DFT results

[HSE06] Na2TlMnI6 in R3: calculated Eg^dir = 0.64 eV
[HSE06] Eu2GeMoO8 in I-4: calculated Eg^dir = 3.10 eV